r2SCAN meta-GGA predicts that monoclinic As3CuGe2 (Cc) has a volume per atom of 22.0 Å³/atom.